r2SCAN run on cubic FeZrF6, Bi on the Zr site (BiZr), 1 in 4 finished: mean distance from the doped site to its 6 nearest neighbours = 2.258 Å
r2SCAN run on Pb2HfSnO6 in R3, Al substituting for Pb (site 1 of 2), 1 in 6 finished: mean distance from the doped site to its 6 nearest neighbours = 1.991 Å, change in volume per atom = -2.601 %
PBEsol run on Na2LaO6I in R-3, Ba on the La site (BaLa), 1 in 7 finished: mean distance from the doped site to its 6 nearest neighbours = 2.663 Å, change in volume per atom = -2.561 %
r2SCAN run on Rh2O3(II)-type Fe2O3, Mn on the Fe site (MnFe), 1 in 16 (remark: doubtful: the result may have an error that comes from the set-up or the analysis) finished: mean distance from the doped site to its 6 nearest neighbours = 1.938 Å
r2SCAN run on Ta3W4N7 in P-6m2, Sn on the W site (SnW) (site 1 of 2), 8.33% Sn finished: mean distance from the doped site to its 6 nearest neighbours = 2.857 Å, change in volume per atom = 6.592 %
r2SCAN run on Sc7AlN8 in P2/m, As on the N site (AsN) (site 3 of 4), 1 in 16 (remark: doubtful: a reported test of magnetic order or of stability may not show what is said of it) finished: mean distance from the doped site to its 6 nearest neighbours = 2.473 Å, change in volume per atom = 7.269 %
r²SCAN+rVV10 run on NbMoSe2Te2 in P-6m2, Ta on the Nb site (TaNb), 1 in 4 (remark: doubtful: the cells may differ in a second way, such as a distortion that only some of them made, so their differences needn't come from the stated change) finished: mean distance from the doped site to its 6 nearest neighbours = 2.597 Å
r2SCAN run on Pb2SSe in Cm, As on the S site (AsS) (site 3 of 3), 16.7% As finished: mean distance from the doped site to its 6 nearest neighbours = 2.976 Å, change in volume per atom = -0.560 %
r2SCAN run on InTe in Fm-3m, Sb on the In site (SbIn), 6.25% Sb (remark: doubtful: the k-mesh, or the interpolation on it, may be too coarse) finished: mean distance from the doped site to its 6 nearest neighbours = 3.126 Å, change in volume per atom = 0.613 %
r2SCAN run on rock salt ScS, Se on the S site (SeS), 6.25% Se (remark: doubtful: the k-mesh, or the interpolation on it, may be too coarse) finished: mean distance from the doped site to its 6 nearest neighbours = 2.722 Å
HSE06 run on SnB2TiO6 in R-3, Bi substituting for Ti, 1 in 4 finished: mean distance from the doped site to its 6 nearest neighbours = 2.394 Å
r2SCAN run on SrCu2O2 in I41/amd, Ti on the Sr site (TiSr), 1 in 6 finished: mean distance from the doped site to its 6 nearest neighbours = 2.021 Å, change in volume per atom = -1.692 %
r2SCAN run on Sn4SeTe3 in P2/c, N on the Se site (NSe), 1 in 4 (remark: doubtful: the cells may differ in a second way, such as a distortion that only some of them made, so their differences needn't come from the stated change) finished: mean distance from the doped site to its 6 nearest neighbours = 2.751 Å, change in volume per atom = 1.227 %
r2SCAN run on Ra2IrNiO6 in Fm-3m, Au substituting for Ni, 1 in 4 (remark: doubtful: the cell's symmetry or starting geometry may have kept it from a lower structure) finished: mean distance from the doped site to its 6 nearest neighbours = 2.196 Å
HSE06 run on beta-Al2TiO5, B on the Al site (BAl), 1 in 12 (remark: doubtful: the result may have an error that comes from the set-up or the analysis) finished: mean distance from the doped site to its 6 nearest neighbours = 1.875 Å
r2SCAN run on monoclinic WO3 in P21/c, Sr on the W site (SrW) (site 2 of 2), 1 in 8 finished: mean distance from the doped site to its 6 nearest neighbours = 2.450 Å, change in volume per atom = 2.929 %
r2SCAN run on Ag3PSe4 in Pmn21, Sn on the Ag site (SnAg) (site 1 of 2), 1 in 12 finished: mean distance from the doped site to its 6 nearest neighbours = 3.003 Å, change in volume per atom = 2.370 %
r2SCAN run on Sc3In2AlN6 in Amm2, Pb substituting for In (site 2 of 2), 8.33% Pb (remark: doubtful: the k-mesh, or the interpolation on it, may be too coarse) finished: mean distance from the doped site to its 6 nearest neighbours = 2.302 Å
r2SCAN run on pyrite-type PdN2 in Pa-3, Sn substituting for Pd, 1 in 16 (remark: doubtful) finished: mean distance from the doped site to its 6 nearest neighbours = 2.251 Å, change in volume per atom = -0.779 %
r2SCAN run on bixbyite In2O3, W on the In site (WIn) (site 1 of 2), 1 in 16 (remark: doubtful: the k-mesh, or the interpolation on it, may be too coarse) finished: mean distance from the doped site to its 6 nearest neighbours = 2.050 Å
r2SCAN run on SrPdBi2O6 in R3, Ag on the Pd site (AgPd), 1 in 4 finished: mean distance from the doped site to its 6 nearest neighbours = 2.575 Å
HSE06 run on Li3NbO4 in I-43m, As substituting for O (next to 5 Li and 1 Nb), 1 in 16 finished: mean distance from the doped site to its 6 nearest neighbours = 2.511 Å, change in volume per atom = 12.47 %
r2SCAN run on V4FeGe3 in C2/c, Os on the Fe site (Os_Fe), 1 in 4 (remark: doubtful: the cells may be in different spin or electronic states, so their differences needn't come from the stated change) finished: mean distance from the doped site to its 6 nearest neighbours = 2.514 Å, change in volume per atom = 0.709 %
HSE06 run on rutile GeO2 in P42/mnm, Au on the Ge site (AuGe), 1 in 16 (remark: doubtful: two programs disagree under PBEsol) finished: mean distance from the doped site to its 6 nearest neighbours = 2.015 Å
r2SCAN run on Mg3ZnO4 in R3m, Ag on the Mg site (AgMg) (site 2 of 6), 16.7% Ag (remark: doubtful: the result may have an error that comes from the set-up or the analysis) finished: mean distance from the doped site to its 6 nearest neighbours = 2.433 Å
r2SCAN run on TiO in P-62m, Ir on the Ti site (IrTi) (6-fold site), 1 in 18 (remark: doubtful: the cells may differ in a second way, such as a distortion that only some of them made, so their differences needn't come from the stated change) finished: mean distance from the doped site to its 6 nearest neighbours = 2.221 Å
r2SCAN run on cubic BaMoO3, Se on the Mo site (SeMo), 1 in 8 (remark: doubtful: the cell's symmetry or starting geometry may have kept it from a lower structure) finished: mean distance from the doped site to its 6 nearest neighbours = 2.023 Å
r2SCAN run on PbSn5Te6 in C2/m, Sb on the Te site (SbTe) (site 1 of 2), 1 in 18 finished: mean distance from the doped site to its 6 nearest neighbours = 3.106 Å
r2SCAN run on Rb2VMnF6 in Fm-3m, Zr substituting for V, 1 in 4 (remark: doubtful: two programs disagree under PBEsol) finished: mean distance from the doped site to its 6 nearest neighbours = 2.185 Å
r2SCAN run on Bi2MoO6 in P42/mnm, Sb on the Bi site (SbBi), 1 in 8 (remark: doubtful: the cell's symmetry or starting geometry may have kept it from a lower structure) finished: mean distance from the doped site to its 6 nearest neighbours = 2.358 Å
r2SCAN run on BaCu2O2 in I41/amd, Sc on the Ba site (ScBa), 1 in 6 finished: mean distance from the doped site to its 6 nearest neighbours = 2.185 Å, change in volume per atom = -4.707 %
r2SCAN run on cubic MgO2, Zr on the Mg site (ZrMg), 1 in 8 finished: mean distance from the doped site to its 6 nearest neighbours = 2.163 Å, change in volume per atom = 4.010 %